DFT results

Ag₂K₃RbSb₂ [#6], neutral vacancy on the K sublattice (site 3 of 3), relative to the pure elements, supercell of 32 atoms by vdW-DF (remark: doubtful: it includes the strain energy of another functional's geometry) -> defect formation enthalpy ΔH_f 1.8 eV
Ga₂In₄N₅As [#1], neutral Ga interstitial, relative to the pure elements, supercell of 24 atoms by rev-vdW-DF2 (remark: doubtful: it includes the strain energy of another functional's geometry) -> defect formation enthalpy ΔH_f 3.1 eV
Pt₈Y₂P [#8], neutral vacancy on the Pt sublattice (site 2 of 5), relative to the pure elements, supercell of 33 atoms by r²SCAN+SOC (remark: doubtful: it includes the strain energy of another functional's geometry) -> defect formation enthalpy ΔH_f 1.9 eV
La5Si2Sb [Fmmm], neutral Sb-on-Si antisite (site 2 of 2), 32-atom cell, from the pure elements by DFT-PBEsol -> defect formation enthalpy ΔH_f -0.7 eV
Na₂S₂O₇ [#2], neutral vacancy on the O sublattice (site 7 of 7), relative to the pure elements, supercell of 44 atoms by BLYP (remark: doubtful: it includes the strain energy of another functional's geometry) -> defect formation enthalpy ΔH_f 1.8 eV
Lu4PtCd [F-43m], neutral Pt vacancy, 24-atom cell, from the pure elements by DFT-PBEsol -> defect formation enthalpy ΔH_f 3.3 eV
In7P4As3 [Cm], neutral As-on-In antisite (site 4 of 7), 42-atom cell, from the pure elements by WC (remark: doubtful: it includes the strain energy of another functional's geometry) -> defect formation enthalpy ΔH_f 1.5 eV
Al₃Ir₂La [#63], neutral Al on the La site, relative to the pure elements, supercell of 24 atoms by DFT-PBEsol -> defect formation enthalpy ΔH_f 2.3 eV
NbHfN₂ [#57], neutral vacancy on the Hf sublattice, relative to the pure elements, supercell of 32 atoms by DFT-PBEsol -> defect formation enthalpy ΔH_f 3.8 eV
Pt₃Ru₄ [#139], neutral Ru on the Pt site (next to 8 Pt and 4 Ru), Ru-rich case, periodic cell with 35 atoms by r²SCAN+D3(BJ)-ATM (remark: doubtful: it includes the strain energy of another functional's geometry) -> defect formation enthalpy ΔH_f 0.4 eV
GaZn₃Ag₁₂ [#123], neutral Zn on the Ag site (site 3 of 5), relative to the pure elements, supercell of 32 atoms by DFT-PBEsol -> defect formation enthalpy ΔH_f 0.0 eV
Nb₂Ta₃ [#139], neutral Nb on the Ta site (next to 8 Nb), Nb-rich case, periodic cell with 25 atoms by SevenNet-l3i5 (machine-learned potential) -> defect formation enthalpy ΔH_f 0.0 eV
Mo₅Ge₃C [#193], neutral vacancy on the Ge sublattice, relative to the pure elements, supercell of 36 atoms by DFT-PBEsol -> defect formation enthalpy ΔH_f 2.6 eV
Ag7Cu [I4/mmm], neutral O interstitial, 32-atom cell, Ag-rich by r²SCAN+rVV10 (remark: doubtful) -> defect formation enthalpy ΔH_f -0.1 eV
UIr2Si2 [I4/mmm], neutral U vacancy, 30-atom cell, from the pure elements by DFT (LDA) (remark: doubtful: it includes the strain energy of another functional's geometry) -> defect formation enthalpy ΔH_f 3.0 eV
Pt₂Ti₂GeSi [#160], neutral vacancy on the Ge sublattice (site 2 of 2), relative to the pure elements, supercell of 48 atoms by SCAN+rVV10 (remark: doubtful: it includes the strain energy of another functional's geometry) -> defect formation enthalpy ΔH_f 4.7 eV